HSE06 hybrid DFT run on elpasolite-type FeLiK2F6, Br on the F site (Br_{F}), 1 in every 24 substituted finished: calculated largest energy gap near the Fermi level = 4.227 eV, calculated energy gap between occupied and unoccupied states = 4.227 eV, total magnetic moment per cell = 20 μ_B, highest spin magnetic moment among all atomic sites = 4.260 μ_B